Computed values

[PBEsol + SOC + Landauer transport] Cu solute at the fcc Ir Σ5 (001) twist boundary, substituting for Ir, 2.71 solute atoms per nm² (remark: the same calculation in r2SCAN missed its lab check on pure metals' clean boundaries; may not be converged): increase in resistance-area product over the clean boundary = 0.122 fΩ m², specific resistance = 0.734 fΩ m², mean electron reflection probability = 58.5 %, Landauer–Büttiker conductance per unit area = 0.7974 ×10¹⁵ S/m²
[r2SCAN + Landauer transport] Sn at the hcp Ru Σ7(0001) twist boundary, substituting for Ru, 0.75 solute atoms per nm² (remark: this method missed its lab check on pure metals' clean boundaries; may not be converged): increase in resistance-area product over the clean boundary = 0.061 fΩ m², specific resistance = 0.688 fΩ m², mean electron reflection probability = 53.7 %, Landauer–Büttiker conductance per unit area = 0.7805 ×10¹⁵ S/m²
[r2SCAN + Landauer transport] Ni at the Σ3 (112) symmetric tilt boundary with a [1-10] tilt axis in fcc aluminum, interstitial, 1.28 solute atoms per nm² (remark: this method missed its lab check on pure metals' clean boundaries; the solute changed the boundary's structure; may not be converged): increase in resistance-area product over the clean boundary = 0.085 fΩ m², specific resistance = 0.423 fΩ m², mean electron reflection probability = 37.5 %, Landauer–Büttiker conductance per unit area = 0.8857 ×10¹⁵ S/m²
[PBEsol + Landauer transport] Ta-doped Σ13 (431)[-111] symmetric tilt GB in fcc Cu, substituting for Cu, 3.07 solute atoms per nm² (remark: the same calculation in r2SCAN missed its lab check on pure metals' clean boundaries; may not be converged): increase in resistance-area product over the clean boundary = 0.515 fΩ m², specific resistance = 0.656 fΩ m², mean electron reflection probability = 43.1 %, Landauer–Büttiker conductance per unit area = 0.6576 ×10¹⁵ S/m²
[LDA + Landauer transport] NiAl (CsCl-type) Σ9[1-10](221) STGB with Co on Ni sites, 4.06 solute atoms per nm² (remark: the same calculation in r2SCAN missed its lab check on pure metals' clean boundaries; a lower structure may exist; the solute hardly binds there; the solute's site lies off the boundary plane; what a magnetic solute adds depends strongly on the functional; the functionals differ on the solute's moment; may not be converged; its magnetic state is unsure): increase in resistance-area product over the clean boundary = 0.010 fΩ m², specific resistance = 1.05 fΩ m², mean electron reflection probability = 52.8 %, Landauer–Büttiker conductance per unit area = 0.5036 ×10¹⁵ S/m²
[r2SCAN + Landauer transport] bcc W Σ5 (310)[001] symmetrical tilt grain boundary containing Zn, substituting for W, 6.3 solute atoms per nm² (remark: this method missed its lab check on pure metals' clean boundaries; the solute changed the boundary's structure; may not be converged): increase in resistance-area product over the clean boundary = 0.73 fΩ m², specific resistance = 1.86 fΩ m², mean electron reflection probability = 61.8 %, Landauer–Büttiker conductance per unit area = 0.3322 ×10¹⁵ S/m²
[PBEsol + Landauer transport] Ti solute at the fcc Rh Σ7 (321)[-111] STGB, substituting for Rh, 3.7 solute atoms per nm² (remark: the same calculation in r2SCAN missed its lab check on pure metals' clean boundaries; the solute hardly binds there; the solute's site lies off the boundary plane; may not be converged): increase in resistance-area product over the clean boundary = 0.125 fΩ m², specific resistance = 0.632 fΩ m², mean electron reflection probability = 59.2 %, Landauer–Büttiker conductance per unit area = 0.9362 ×10¹⁵ S/m²
[r2SCAN + Landauer transport] Ru_Cu substitution at the (112)[1-10] STGB in θ-CuAl2, 1.21 solute atoms per nm² (remark: this method missed its lab check on pure metals' clean boundaries; may include another fault beside the boundary; a lower structure may exist; may not be converged): increase in resistance-area product over the clean boundary = 0.136 fΩ m², specific resistance = 0.724 fΩ m², mean electron reflection probability = 41.9 %, Landauer–Büttiker conductance per unit area = 0.5781 ×10¹⁵ S/m²
[LAK + Landauer transport] bcc Mo Σ5 (310)[001] symmetrical tilt grain boundary containing Zn, substituting for Mo, 1.27 solute atoms per nm² (remark: the same calculation in r2SCAN missed its lab check on pure metals' clean boundaries; may not be converged): increase in resistance-area product over the clean boundary = 0.163 fΩ m², specific resistance = 0.866 fΩ m², mean electron reflection probability = 50.6 %, Landauer–Büttiker conductance per unit area = 0.5842 ×10¹⁵ S/m²
[r2SCAN + Landauer transport] Ru substituting for Al at the Σ3 (112)[1-10] symmetric tilt grain boundary in L12 Al3Sc, 1.22 solute atoms per nm² (remark: this method missed its lab check on pure metals' clean boundaries; may not be converged): increase in resistance-area product over the clean boundary = 0.44 fΩ m², specific resistance = 2.21 fΩ m², mean electron reflection probability = 55.4 %, Landauer–Büttiker conductance per unit area = 0.2504 ×10¹⁵ S/m²